Calculated properties

Task: estimate the PET-OMat-S (machine-learned potential) result for ordered Fe3Ga0.5In0.5 [P4/mmm, tetragonal].
Answer: volume 13.0 Å³ per atom